Computed values

Within optB88-vdW, Pb₄HgS₂Se₃ (R3m) (remark: doubtful) is found to have a harmonic mean of the directional hole effective masses of 0.206 mₑ.
Within r2SCAN+rVV10, PbSe (I4/mmm) (at 2 GPa) is found to have a unit cell dimension a of 4.291 Å, a unit cell dimension c of 12.66 Å, a mass per unit volume of 8.155 g/cm3, an average nearest-neighbor distance of 2.782 Å and an average of the 6 shortest interatomic distances from the Pb site of 3.068 Å. In experiments on PbSe (clausthalite, Fm-3m) at ambient pressure, the density is 8.1 g/cm³ (288 K).
Within MN12-L, ScGeS (P4/nmm) is found to have a calculated energy gap of 0.00 eV.
Ba₂ScNaO₄ (P4/mmm) was studied in DFT-r2SCAN, where its frequency of the lowest Γ-point optical mode (negative values denote imaginary frequencies) equals 71.20 1/cm.
Mg₄ZnO₅ (R3̄m) (pressurized to 6 GPa) was studied in DFT-HSE06, where its calculated direct gap Eg,dir equals 5.581 eV.
Within SOGGA, YTi₂InC (P4/mmm) is found to have a formation enthalpy of -0.48 eV atom⁻¹.
Within DFT-HSE06, BaAl₂C₂ (P3̄m1) (lattice fixed to that of SrAl₂C₂) (remark: doubtful) is found to have a calculated direct gap Eg,dir of 0.924 eV.
Pt₆SnPb₅ (R32) (-1.5% (0001) biaxial strain) was studied in DFT-r2SCAN, where its frequency of the lowest Γ-point optical mode (negative values denote imaginary frequencies) equals 54.33 1/cm.
In₂H₂I₃Br (Fmm2) was studied in MS1, where its formation enthalpy equals -0.28 eV atom⁻¹.
Within DFT-HSE06, LaRuGe₂ (R3̄m) (lattice fixed to that of LaNiGe₂) is found to have a calculated energy gap of 0.00 eV.
cadmium diarsenide (I4₁22) (+0.8% uniaxial strain parallel to [001]) was studied in DFT-r2SCAN, where its frequency of the lowest Γ-point optical mode (negative values denote imaginary frequencies) equals 51.65 1/cm.
Ba₅AsP₇ (Cm) was studied in GW (G0W0 from r2SCAN), where its calculated direct gap Eg,dir equals 1.791 eV.
Within RPA@r2SCAN, FeGa2 (Fddd) is found to have a formation enthalpy of -0.12 eV atom⁻¹.
Within DFT-r2SCAN, BaRhNiGa2 (I-4m2) is found to have a formation enthalpy of -0.52 eV atom⁻¹.
Within r2SCAN+D3(BJ), LiAgO (F-43m) is found to have a calculated energy gap of 0.00 eV.
In₃Ga₄P₇ (R3m) was studied in DFT-HSE06, where its calculated direct gap Eg,dir equals 1.639 eV.